First-principles data

r2SCAN meta-GGA predicts that an O atom (bonded to 1 In and 2 Ga; 2.52 Å from the defect) at an O vacancy holding two H (charge +2; as one H on metal and a hydroxyl; the missing O was bonded to 2 In and 1 Ga; nearest metals Ga at 1.9 Å, In at 2.0 Å, In at 2.3 Å, Ga at 3.3 Å and Zn at 3.6 Å) in melt-quenched amorphous InGaZnO4 (quench rate 3 K/ps) (remark: such values missed their lab check; a learned potential made the glass) has a ¹⁷O C_Q of 5.47 MHz and an EFG tensor asymmetry of 0.47.